Calculated properties

Ti2VAl5B16 (P6/mmm) / r2SCAN / total magnetic moment per atom 0.0 Bohr magnetons per atom
tetragonal Fe4Ge (I4/m) / r2SCAN / total magnetic moment per atom 2.1 Bohr magnetons per atom
Ca2ZnAs2 (Pm) / r²SCAN+rVV10 / total magnetic moment per atom 0.0 Bohr magnetons per atom
YSc2P2S (Immm) / PBEsol / total magnetic moment per atom 0.0 Bohr magnetons per atom
hexagonal MgSb2Se2S2 (P63mc) / r²SCAN+rVV10 / total magnetic moment per atom 0.0 Bohr magnetons per atom
monoclinic Lu6SeS4 (C2/m) / r2SCAN / total magnetic moment per atom 0.0 Bohr magnetons per atom
Zr8Al4C11 (P63/mmc) / r2SCAN / total magnetic moment per atom 0.0 Bohr magnetons per atom
MgTiAs2O8 (Cmm2) / r2SCAN / total magnetic moment per atom 0.0 Bohr magnetons per atom